DFT results

| Crystal | System | Method | Remark | Bader charge of Hf (ground state) [e] | Bader charge of Hf (with the core hole, counting its charge) [e] | Range of the initial-state Hf 4f7/2 shifts over the like atoms (highest less lowest) [eV] |
|---|---|---|---|---|---|---|
| bare m-HfO2(-111) surface | surface Hf atom (bonded to 6 O, and to O of the adsorbate; 1.4 Å below the adsorbate-free surface's top heavy atom; one of 2 alike) beside reacted acetic acid (split into C2H3O2 (on Hf) and H (on O)), coverage 0.76 per nm² | r2SCAN on r2SCAN+rVV10 geometries | other products may be lower | 2.65 | 2.79 | 0.19 |